At the HSE06 hybrid DFT level, ZnGeN2 (space group P-4m2) shows a theoretical direct gap E<sub>g</sub>^dir of 2.50 eV and a theoretical E<sub>gap</sub> with SO coupling of 2.50 eV. Experimentally, ZnGeN2 (Pna21) has a band gap of 3.2 eV and a band gap of 3.4 eV (vapor-liquid-solid grown, photoluminescence). At the r2SCAN meta-GGA level, Ag3NbS4 (space group P-43m) shows a theoretical direct gap E<sub>g</sub>^dir of 2.19 eV and a theoretical E<sub>gap</sub> with SO coupling of 1.82 eV. According to r2SCAN meta-GGA, Sc<sub>2</sub>Si<sub>2</sub>Te<sub>3</sub>Se<sub>3</sub> (space group P1) has a theoretical direct gap E<sub>g</sub>^dir of 1.43 eV and a theoretical E<sub>gap</sub> with SO coupling of 1.01 eV. According to r2SCAN meta-GGA, HfTi2Al (space group Cmcm) has a formation energy from the elements of -0.27 eV atom⁻¹. According to the study of a defect (r²SCAN+rVV10, against HSE06's band edges, with one trapped carrier's self-interaction removed), hydrogen at an interstitial site in BiCa<sub>3</sub>I<sub>3</sub> (space group P2<sub>1</sub>/m) has a ΔE<sub>f</sub> of the defect at midgap under optimal growth conditions for its formation of 1.33 eV. According to DFT (PBEsol), Ti7TeO16 (space group Cm) has a formation energy from the elements of -2.82 eV atom⁻¹. At the r2SCAN meta-GGA level, RhY<sub>6</sub>Se<sub>5</sub> (space group C2/m) shows a bulk modulus of 65 GPa. At the HSE06 hybrid DFT level, TiAl<sub>4</sub>O<sub>8</sub> (space group C2/m) shows a theoretical band gap of 4.17 eV.